* Sr2Au3Sn (Imm2): r²SCAN R(450 nm) 48 %, R(550 nm) 49 %, R(633 nm) 49 %, R(650 nm) 51 %